Simulation summary

At the r²SCAN+rVV10 with HSE06 band edges level, the Pnma NiSi(011)/Pnma SrCaSn(100) interface, lattice match 4 (remark: this method failed a lab check: a barrier's change between two metals on one substrate) shows an electron injection barrier of 0.325 eV and a hole injection barrier of 0.294 eV.
According to r²SCAN+rVV10 with HSE06 band edges, the Pm-3m LaB6(111)/P-4m2 AlInAs2(100) [zincblende (110)] interface (remark: this method failed a lab check: a barrier's change between two metals on one substrate) has an electron injection barrier of 0.657 eV and a hole injection barrier of 0.741 eV.
According to r²SCAN+rVV10 with HSE06 band edges, the Y(0001)/1L-ZrSe3 contact (remark: the sheet didn't stay whole; this method failed a lab check: a barrier's change between two contacts, against spectra) has an electron injection barrier of 0.255 eV and a hole injection barrier of 0.969 eV.
At the r²SCAN with HSE06 band edges level, NiGe on InP(001) (remark: this method failed a lab check: a barrier's change between two contacts on one III–V crystal; this method failed a lab check: a barrier's change between two nitrides or other such compounds on Si or Ge) shows an electron injection barrier of 0.296 eV and a hole injection barrier of 1.04 eV.
According to r²SCAN+rVV10 with HSE06 band edges, Fm-3m AcH2(110) on Imma Zn2SnO4(010) [spinel (110)] (remark: this method failed a lab check: a barrier's change between two metals on one substrate) has an electron injection barrier of 0.625 eV and a hole injection barrier of 2.19 eV.
According to r²SCAN+rVV10 with HSE06 band edges, Fm-3m Au(111) on Fm-3m TbN(100) (remark: this method failed a lab check: a barrier's change between two metals on one substrate; 4f levels left out) has an electron injection barrier of 0.0251 eV and a hole injection barrier of 0.704 eV.
At the r²SCAN+rVV10 with HSE06 band edges level, the Fm-3m Al(111)/I41/a SrMoO4(112) interface, lattice match 3 (remark: this method failed a lab check: a barrier's change between two metals on one substrate) shows an electron injection barrier of 0.409 eV and a hole injection barrier of 4.77 eV.
At the r²SCAN+rVV10 with HSE06 band edges level, P-62m Yb3Si5(10-10) on P63mc CdSe(10-10) (remark: this method failed a lab check: a barrier's change between two metals on one substrate) shows an electron injection barrier of -0.116 eV and a hole injection barrier of 1.57 eV.
At the r²SCAN+rVV10 with HSE06 band edges level, the ilmenite-type MgTiO3(0001)–Pd(111) interface shows an electron injection barrier of 2.77 eV.
At the r²SCAN+rVV10 with HSE06 band edges level, the Fm-3m VN(100)/R-3m Ba3P2O8(0001) interface (remark: this method failed a lab check: a barrier's change between two metals on one substrate) shows an electron injection barrier of 4.64 eV and a hole injection barrier of 2.42 eV.
According to r²SCAN+rVV10 with HSE06 band edges, the Im-3m Fe(100)/R-3m KNdTe2(10-11) interface, lattice match 2 (remark: this method failed a lab check: a barrier's change between two metals on one substrate; 4f levels left out) has an electron injection barrier of 0.200 eV and a hole injection barrier of 1.39 eV.
At the r²SCAN+rVV10 with HSE06 band edges level, the Im-3m Nb(100)/C2/m In2Ge2O7(010) interface, lattice match 2 (remark: this method failed a lab check: a barrier's change between two metals on one substrate) shows an electron injection barrier of 0.0566 eV and a hole injection barrier of 3.82 eV.